Computed values

substitutional P on the Si site with added H near the HfO2/Si(001) interface (top interface HfO2/Si(001), no. 1, 8.5 Å on the Si side) was studied in TASK (remark: one site in one model; shallow levels aren't counted; the passivant doesn't stay bonded at the defect), where its stable charge with the Fermi level at the VBM of Si equals 2 e and its stable charge with the Fermi level at the CBM of Si equals 0.00 e.
An O atom (bonded to 1 In and 3 Zn; 2.98 Å from the defect) at an O vacancy holding one H (charge +1; as H on metal; the missing O was bonded to 1 In and 3 Zn; nearest metals Zn at 1.9 Å, Zn at 1.9 Å, In at 2.4 Å, Zn at 2.8 Å and In at 3.0 Å) in amorphous In-Zn oxide (In:Zn = 1:2) was studied in LAK on r²SCAN geometries (remark: such values missed their lab check; a learned potential made the glass; includes a lasting rearrangement of the glass), where its quadrupole coupling C_Q of ¹⁷O equals -1.91 MHz.
Within PBEsol ΔSCF on r²SCAN+rVV10 geometries, a C atom (bonded to 3 H and N; one of 8 alike) of intact adsorbed Zr(NMe2)4 on SiO2 (amorphous, dried, strained and exposed Si, free OH: 1.4/nm²) (surface coverage 0.69 nm⁻²) (remark: its lab check passed, but had no case like this; one small patch, and a learned potential made the glass; the surface is metastable, as it has a lower form) is found to have a core-level C 1s binding energy (from the vacuum level of the adsorbate-free surface, calibrated to one measured line) of 291.64 eV.
Within HSE06 hybrid DFT, Sb at the Zn position (Sb_Zn) in ZnSe (charge state +1) (remark: from a small supercell, whose images affect the defect strongly) is found to have a distance from Sb to Se (the 4 nearest Se) of 2.73 Å and a stretching force constant between Sb and Se (the 4 nearest Se) of 4.3 eV/Å².
An O atom (bonded to 4 Hf at 2.17 to 2.24 Å; 3.1 Å from the defect's centre; 2.6 Å into the monoclinic HfO2 from the interface) at an O vacancy (charge -1; spin moment 1 μB; 0.8 Å into the monoclinic HfO2 from the interface) in a stack of amorphous SiO2 with a monoclinic HfO2(001) overlayer was studied in r²SCAN ΔSCF on HSE06 geometries (remark: atoms' shifts narrowly missed their lab check; one small model of the interface; the mean of any spin-split line), where its core-level O 1s binding-energy shift (relative to the mean line inside the monoclinic HfO2 without the defect) equals -0.28 eV.
Within r²SCAN ΔSCF on r²SCAN+rVV10 geometries, a C atom (bonded to 3 H and C) of intact adsorbed EtCOOH on Ir(111), with a quarter layer of O in fcc hollows (2×2) (coverage 0.98 per nm²) (remark: not checked against measurements; at best metastable, as a reacted form is lower) is found to have an initial-state part of the C 1s shift (relative to C bonded to 3 H and C in gaseous EtCOOH, after adding the adsorbate-free surface's work function) of 0.95 eV.
Within r²SCAN molecular dynamics, the recoil ejection of TiO from the surface of initially bare TiN(100), then modified (added O: 8.4 per nm²) (kick along the outward normal to the group TiO as a whole with ligands that it shared with its neighbours, which has 5 Ti-N and 1 O-Ti bonds to the surface and whose Ti lies 1.80 Å below the highest atom, 0.71 nm² cell at 0 K, one trajectory after a recoil of 13.85 eV) is found to have a rise of the TiO (at 8.37 fs) of 0.53 Å, a rise of the TiO (at 17.6 fs) of 1.05 Å, a rise of the TiO (at 28.06 fs) of 1.56 Å, a rise of the TiO (at 39.82 fs) of 2.05 Å, a rise of the TiO (at 52.42 fs) of 2.51 Å and a rise of the TiO (at 67.57 fs) of 3.02 Å.
The reaction N-AlMe(NH2)* + NH3 → N-Al(NH2)2* + CH4 (co-reactant's ligand exchange; following N-H* + AlMe3 → N-AlMe2* + CH4 and then N-AlMe2* + NH3 → N-AlMe(NH2)* + CH4; the grafted Al is bonded to one N and two NH2 of the surface) on β-Si3N4(0001) surface with 6.0 NH2/nm² and 6.0 NH/nm² (simulation box cross-sectional area: 1.50 nm2) was studied in transition-state theory on HSE06-D3(BJ)//r²SCAN+rVV10 with a ωB97M-V cluster correction (remark: r2SCAN+rVV10 missed its lab check on barriers), where its log10 of the rate constant of crossing the barrier in s⁻¹ (from the adsorbed state, 300 °C) equals -3.2 and its log10 of the rate constant of crossing the barrier in s⁻¹ (from the adsorbed state, 400 °C) equals -1.0.
interstitial Ni in amorphous LaAlO3 (for q = +2, averaged over cells with only the lowest-energy site of each counted) was studied in r2SCAN meta-GGA (remark: a learned potential made the glass), where its Bader charge of Ni equals 1.10 e and its net spin moment equals 1 μB.
A C atom (bonded to 3 H and C; one of 2 alike) of intact adsorbed Ru(EtCp)2 on adsorbate-free Cu (100) facet (surface coverage 0.99 nm⁻²) was studied in r²SCAN ΔSCF on r²SCAN+rVV10 geometries (remark: its lab check passed, but had no case like this; partly dissociated, with a bond stretched by over 18%), where its core-level C 1s binding energy (from the Fermi level, calibrated to one measured line) equals 285.21 eV.
The complex formed by Nb at the Hf position and N at the O position (Nb_Hf–N_O) in monoclinic HfO2 (charge -1, spin 1/2, on the O site with 4 Hf at a mean 2.20 Å, about C1 symmetry, nucleus: Hf with 7 O at 2.05 to 2.25 Å, 3.44 Å from the atom with the most spin) was studied in HSE06 hybrid DFT (remark: hardly checked against measurements for such a metal; the isotropic part lacks core polarization), where its isotropic ¹⁷⁷Hf hyperfine coupling a equals 13.7 MHz and its axial ¹⁷⁷Hf hyperfine coupling b (A∥ = a + 2b) equals -0.30 MHz.
Within r2SCAN meta-GGA, an extra Ta atom in amorphous Si3N4 (charge +4, mean over cells' lowest sites) (remark: this method missed its lab check; a learned potential made the glass; the guest binds to a flaw of the glass in some cells) is found to have a distance from Ta to its nearest atom of 1.98 Å.
Within rev-vdW-DF2, the band of the bend of GeH bonded to Ge and two Si (2 modes per cell) at the reacting site before the step O-H* + SiMe3(NMe2) → O-SiMe3* + HNMe2 on Si0.5Ge0.5(100) with each dimer bearing OH at its Si end and H at its Ge end, on alternating sides from dimer to dimer along the row (computational cell 1.2 nm² in area) (remark: not checked against measurements; one random arrangement of the alloy) is found to have an infrared intensity (per cell, field normal to the surface) of 0.7 km/mol.
One impact of a neutral 50 eV Ar atom on Mo(110), with half a layer of O in threefold hollows (2×1) (incident along the normal, on a line that passes 0.72 Å from O 1.1 Å above the top and 0.97 Å from Mo 0.1 Å below the top, slab at 0 K, depths below the host's highest atom, negative above it) was studied in r²SCAN molecular dynamics (remark: one trajectory, not a mean), where its kinetic energy of the projectile (at 41.2 fs) equals 6.67 eV, its kinetic energy of the projectile (at 52.5 fs) equals 6.73 eV, its kinetic energy of the projectile (at 63 fs) equals 6.92 eV, its kinetic energy of the projectile (at 85.4 fs) equals 7.08 eV and its kinetic energy of the projectile (at 96.5 fs) equals 7.08 eV.
gaseous TeCl(NEtMe) (name: chloro(ethylmethylamido)tellurium) was studied in binary-encounter-Bethe (BEB) theory on G0W0 levels//ωB97X-D3(BJ) (remark: not checked against measurements), where its electron-impact ionization rate coefficient (Maxwellian electrons, kT = 2 eV) equals 9.4e-16 m³/s, its electron-impact ionization rate coefficient (Maxwellian electrons, kT = 3 eV) equals 6.1e-15 m³/s, its electron-impact ionization rate coefficient (Maxwellian electrons, kT = 5 eV) equals 3.4e-14 m³/s and its electron-impact ionization rate coefficient (Maxwellian electrons, kT = 10 eV) equals 1.6e-13 m³/s.
Ag3Sn (space group Pmmn, No. 59) (D0a, axes ordered b < c < a, [100] tension with all other stress components relaxed to zero) was studied in r2SCAN meta-GGA, where its distance between the Ag-Ag neighbours that the load stretches most (at 0% tensile strain) equals 3.013 Å, its distance between the Ag-Ag neighbours that the load stretches most (at 1% tensile strain) equals 3.043 Å, its distance between the Ag-Ag neighbours that the load stretches most (at 2.5% tensile strain) equals 3.089 Å, its distance between the Ag-Ag neighbours that the load stretches most (at 5% tensile strain) equals 3.166 Å, its distance between the Ag-Ag neighbours that the load stretches most (at 7.5% tensile strain) equals 3.244 Å and its distance between the Ag-Ag neighbours that the load stretches most (at 8.8% tensile strain) equals 3.284 Å.
a missing oxygen atom near the interface of o-Hf0.5Zr0.5O2(100) on a-SiO2 (1.8 Å into the orthorhombic Hf0.5Zr0.5O2 from interface 1, total charge +2, reaction: H in the O vacancy + H on a nearby anion → the vacancy + H2) was studied in r²SCAN + harmonic transition-state theory (remark: one path at one site in one model; may include a change elsewhere in the stack; the reactants have a lower arrangement; only H's modes are counted; no tunnelling; not checked against measurements), where its kinetic isotope effect on the forward rate, hydrogen over deuterium (at 125 °C) equals 2.8 and its kinetic isotope effect on the forward rate, hydrogen over deuterium (at 400 °C) equals 2.0.
Au at the Zn position (Au_Zn) in ZnO (total magnetic moment 0 μB for q = +1 and 1 μB for q = 0) was studied in HSE06 hybrid DFT (remark: a lower electronic state was found; such values missed their lab check), where its relaxation energy (charge +1, from the geometry of charge 0) equals 1.10 eV and its relaxation energy (charge 0, from the geometry of charge +1) equals 1.97 eV.
Within r²SCAN+rVV10, AlN, layered hexagonal, buckling suppressed by constraint, cation-site dopants In (4.17%) and Lu (4.17%) (fully relaxed, single Al44In2Lu2N48 SQS) (remark: not checked against measurements) is found to have an energy relative to the wurtzite phase of 232.4 meV per formula unit.
the reaction Ru(chd)(CO)3* → Ru(cyclo[CH2CHCHCHCHCH])(CO)3* + H* on Ru(10-11) (chd: 1,3-cyclohexadiene) was studied in harmonic transition-state theory on optB88-vdW//rev-vdW-DF2 (remark: the same calculation in rev-vdW-DF2 missed its lab check on barriers; an adsorbate's ring lies on the surface, and has nearly left its metal), where its log10 of the backward rate constant in s⁻¹ (300 °C, per site at unit coverages) equals 2.8.
Ca at the Te position (Ca_Te) in paratellurite (TeO2) was studied in HSE06 hybrid DFT (remark: a further charge may be stable), where its highest stable charge equals 0.00 e and its lowest stable charge equals -2 e.
Within LAK on r²SCAN geometries, InGaZnO4 (R3m) with Y on 11.1% of the In sites (1.4×10²¹ cm⁻³) (crystal with Ga and Zn in separate layers, periodic array of neutral dopants, at the undoped r2SCAN lattice, no spin-orbit coupling) (remark: the same calculation in HSE06 missed its lab check) is found to have a calculated change in the band gap on doping (between the host-like band edges) of 0.147 eV.
Within DD-RSH-CAM, Sb on Zn's site in zinc-blende ZnS (space group F-43m) is found to have a distance from the Sb atom to its nearest neighbour, S (charge 0) of 2.55 Å, a displacement of the Sb atom from the lattice site (charge 0) of 0.82 Å, a distance from the Sb atom to its nearest neighbour, S (charge -1) of 2.58 Å, a displacement of the Sb atom from the lattice site (charge -1) of 0.96 Å, a distance from the Sb atom to its nearest neighbour, S (charge -2) of 2.62 Å and a displacement of the Sb atom from the lattice site (charge -2) of 1.22 Å.
An In atom (bonded to 6 O; 3.92 Å from the defect) at an O vacancy holding two H (charge 0; as two H on metals; the missing O was bonded to 2 In and 2 Zn; nearest metals In at 2.1 Å, Zn at 2.3 Å, In at 2.4 Å, Zn at 2.6 Å and Zn at 3.7 Å) in amorphous In-Ga-Zn oxide (In:Ga:Zn = 5:1:3) was studied in HSE06 on r²SCAN geometries (remark: such values missed their lab check, which had only other elements; a learned potential made the glass), where its quadrupole coupling C_Q of ¹¹⁵In equals 120 MHz.